First-principles data

[LDA on r²SCAN+rVV10 geometries] free-standing (111) slab of cubic (Fm-3m) ZrO2 with 5 cation layers, 2 substitutional (NH)_O per 45 Å² of each surface (remark: not checked against measurements; the film left that phase as it relaxed, and what it became depends on the search; the bare film was held to its symmetry): reaction energy relative to the bare film per O replaced by NH, with NH3 consumed and H2O released (negative if favorable) = 0.874 eV
[r²SCAN+rVV10] free-standing HfO2 slab (parent phase: polar orthorhombic Pca21, orientation: (010), cation layers: 4), c-axis polarization, 2 H2O added to each side of the slab, in-plane cell area 26 Å² (remark: this method missed its lab check; the bare film is only metastable): E_ads per H2O on the clean slab (negative if exothermic) = -2.017 eV
[r²SCAN+rVV10] free-standing Hf0.5Zr0.5O2 slab (parent phase: polar orthorhombic Pca21, orientation: (001), cation layers: 6), [001] polar axis, Hf and Zr on alternating atomic planes, coverage per 26 Å² of 1 NH2⁻ (positive face) and 1 H⁺ (negative face) (remark: not checked against measurements; rough, as the bare film leaves this phase): energy of reaction of the pristine film with NH3, per charge pair formed on its faces (negative if exothermic) = -0.452 eV